Calculated properties

[r²SCAN] Cr impurity at the Σ9 (114)[1-10] symmetric tilt grain boundary in body-centered cubic Mo, solute on the Mo site 1.9 Å away from the interface plane, boundary area of 0.84 nm² per solute atom (remark: this method missed its lab check): E_seg relative to a substitutional site in bulk Mo (negative if bound) = -0.05 eV
[r²SCAN] rhenium segregated at the Mo(110)∥Ti(0001) coincidence interface, most open Mo site, substitutional, solute density 1 per 1.05 nm², matching ratio 15:14 surface cells, θ = 0.4°, Ti strain of 1.4% and -0.6% (remark: not checked against measurements; an idealized interface, with no sites tried inside the Ti; the partner has distorted; a lower, rearranged form isn't counted; may depend strongly on the coverage): E_seg relative to a substitutional site in bulk Mo (negative if bound) = -0.31 eV
[r²SCAN] Pt at the coincidence interface of Mo(110) with TiN(001), one solute atom per 0.84 nm², matched at 12:10 surface cells, rotated by 26.2°, TiN strained by -1.9% and -4.1% (remark: not checked against measurements; an idealized interface, with no sites tried inside the TiN): energy change on moving the solute from a substitutional site in bulk Mo to the most stable segregation site = -1.19 eV
[r²SCAN] In at the Mo(110)/β-Si3N4(0001) coincidence interface, substituting for Mo 1.2 Å from the interface plane, one solute atom per 1.05 nm², matched at 15:2 surface cells, rotated by 19.5°, Si3N4 strained by 3.6% and 1.5% (remark: not checked against measurements; an idealized interface, with no sites tried inside the Si3N4): E_seg relative to a substitutional site in bulk Mo (negative if bound) = -0.42 eV